First-principles data

TiMnGa2 [Cmmm], +0.75% biaxial strain in the (001) plane by LDA -> density of states N(E) averaged over approximately EF ± 0.2 eV 0.712 states/eV per atom, spin polarization near EF 6.93 %, maximum local spin moment 2.262 μB